Calculated properties

According to hybrid DFT (HSE06), fluorine-site nitrogen (N_F) in α-AlF3 in No. 167 (remark: this charge state isn't settled) has a nearest-neighbour distance d_NN of N (neighbour: Al), charge -2 of 1.71 angstrom and a distance of the N atom from the lattice site, charge -2 of 0.40 angstrom.
At the hybrid DFT (HSE06) level, interstitial N in α-Al2O3 in R-3c (remark: the guest may have taken a host atom's site) shows a nearest-neighbour distance d_NN of N (neighbour: Al), charge -3 of 1.84 angstrom.
At the DFT (r2SCAN) level, oxygen-site nitrogen (N_O) in YAG (Y3Al5O12) shows a nearest-neighbour distance d_NN of N (neighbour: Al), charge 0 of 1.84 angstrom and a distance of the N atom from the lattice site, charge 0 of 0.08 angstrom.